When the reaction C2H4* → 2 CH2* on Rh(111) is calculated with optB88-vdW//rev-vdW-DF2 (remark: not checked against measurements), the reaction energy (each species adsorbed separately) is 0.42 eV.

When gaseous InMe3(SMe2)⁺ (doublet, cation of: (dimethyl sulfide)trimethylindium) is calculated with ωB97X-D3(BJ), the largest C-In-S angle is 102 degrees.